{"compound": "CsBaTaO4", "space_group": "P4/nmm", "method": "r2SCAN+rVV10", "bulk modulus [GPa]": 83}
{"compound": "orthorhombic Sr3Ta2O7", "space_group": "Cmcm", "method": "DFT-r2SCAN", "bulk modulus [GPa]": 163}
{"compound": "Ba6RuSn2", "space_group": "Fm-3m", "method": "r2SCAN+rVV10", "bulk modulus [GPa]": 22}
{"compound": "h-BN", "space_group": "P63/mmc", "method": "r2SCAN+rVV10", "bulk modulus [GPa]": 145, "lab value": "bulk modulus = 36.5 GPa (hexagonal (graphite-like), 300 K)"}
{"compound": "Ti2Au2Zn", "space_group": "I4/mmm", "method": "DFT-r2SCAN", "bulk modulus [GPa]": 144}
{"compound": "orthorhombic RhSn11Ge3SbO32", "space_group": "Fmm2", "method": "DFT-r2SCAN", "bulk modulus [GPa]": 212}
{"compound": "orthorhombic Ba2PtAu2", "space_group": "Cmce", "method": "DFT-r2SCAN", "bulk modulus [GPa]": 60}
{"compound": "triclinic Ba4PbMo5O10F20", "space_group": "P1", "method": "DFT-r2SCAN", "bulk modulus [GPa]": 34}